Within optB88-vdW//rev-vdW-DF2, BI3 adsorbed on the Mo(110) surface (remark: the same calculation in rev-vdW-DF2 missed its lab check on binding energies; some starts fell apart, so it may be short-lived) is found to have a harmonic free energy of adsorption at 10 Pa and 200 °C of -0.20 eV, a harmonic free energy of adsorption at 10 Pa and 300 °C of 0.06 eV and a harmonic free energy of adsorption at 10 Pa and 400 °C of 0.31 eV.